Computed values

According to PBE, a (100)-oriented surface of matlockite-type BaClF [P4/nmm, tetragonal] (11.1 Å film) has a γ_surf of 0.40 J m-2.
At the vdW-DF2 level, a (010)-oriented surface of Ge2HfTi [Amm2, orthorhombic] (7.6 Å film) (remark: doubtful: it includes the strain energy of another functional's geometry) shows a γ_surf of 1.10 J m-2.
According to RPBE, a (110)-oriented surface of cubic zinc monosulfide (3.8 Å film) (remark: doubtful: it includes the strain energy of another functional's geometry) has a γ_surf of 0.30 J m-2.
At the WC level, a (11-20)-oriented surface of AuNiPdSn [P3m1, trigonal] (4.0 Å film) (remark: doubtful: it includes the strain energy of another functional's geometry) shows a γ_surf of 1.13 J m-2.